DFT results

At the ωB97M-V without VV10//ωB97X-D3(BJ) level, gaseous HfO(OH)2 (name: dihydroxooxohafnium) shows an electric dipole moment of 3.36 D.